{"formula": "CrIr3", "sg": "Pm-3m", "case": "substitutional vanadium on the Ir site, substitution level 1/24", "xc": "DFT-PBEsol", "D(E) averaged from about 0.4 eV below to about 0.4 eV above EF [states/eV per atom]": 0.808, "spin polarization near EF [%]": 30.51, "net magnetic moment of the simulation cell (spin only) [Bohr magnetons]": 9.001, "maximum site-projected spin moment [Bohr magnetons]": 1.640}
{"formula": "Sr2ScTiO6", "sg": "C2/m", "xc": "DFT-r2SCAN", "remark": "doubtful", "D(E) averaged from about 0.4 eV below to about 0.4 eV above EF [states/eV per atom]": 0.488}
{"formula": "Pt8Au", "sg": "Immm", "xc": "BEEF-vdW", "D(E) averaged from about 0.4 eV below to about 0.4 eV above EF [states/eV per atom]": 1.455}
{"formula": "CePdSb2", "sg": "P4/nmm", "case": "neutral Pd antisite on the Sb site (Pd_Sb) (8-fold site), 32-site supercell", "xc": "DFT-HSE06", "remark": "doubtful", "D(E) averaged from about 0.4 eV below to about 0.4 eV above EF [states/eV per atom]": 0.718}
{"formula": "FeIr3", "sg": "Pm-3m", "case": "Sn substituting for Fe, 1 in 8", "xc": "DFT (LDA)", "remark": "doubtful", "D(E) averaged from about 0.4 eV below to about 0.4 eV above EF [states/eV per atom]": 1.224, "net magnetic moment of the simulation cell (spin only) [Bohr magnetons]": 4.672, "maximum site-projected spin moment [Bohr magnetons]": 1.014}
{"formula": "NbRhCoGa", "sg": "I-4m2", "case": "substitutional Sn on the Ga site (Sn_Ga), with 12.5% tin", "xc": "HISS", "D(E) averaged from about 0.4 eV below to about 0.4 eV above EF [states/eV per atom]": 0.224}
{"formula": "Co2AlSi2", "sg": "P-3m1", "case": "substitutional Sn on the Al site (Sn_Al), substitution level 1/9", "xc": "WC", "D(E) averaged from about 0.4 eV below to about 0.4 eV above EF [states/eV per atom]": 0.322}
{"formula": "B11 TiAg", "case": "substitutional Ni on the Ag site (Ni_Ag), with 6.25% nickel", "xc": "DFT-HSE06", "D(E) averaged from about 0.4 eV below to about 0.4 eV above EF [states/eV per atom]": 0.306}